DFT results

PBEsol run on strontium iron niobate (Sr2FeNbO6) (C2/m) (remark: not the ground state) finished: volume = 12.3 Å³/atom
r2SCAN+SOC run on BaCaZn2 (R3m) finished: volume = 33.6 Å³/atom